[r²SCAN] Ca3Bi4 [Cmcm]: heat of formation = -0.75 eV/atom